Simulation summary

At the MS0 level, a (010)-oriented ordered Sc$_{0.6}$In$_{0.2}$Ga$_{0.2}$N surface (Imm2, orthorhombic) (film thickness 6.8 Å) shows an electron affinity (EA) of 2.72 eV.

At the HISS level, a sheet of HfZrS4 (C2/m) (2 layers) shows an electron affinity (EA) of 5.08 eV.

According to HSE06 hybrid DFT, a (11-20)-oriented ZnAlSbTe surface (R3m, rhombohedral) (film thickness 4.3 Å) has an electron affinity (EA) of 3.20 eV.

At the HSE03 level, a (100)-oriented OsSbTe surface (P2$_{1}$/c, monoclinic) (film thickness 12.1 Å) shows an electron affinity (EA) of 4.53 eV.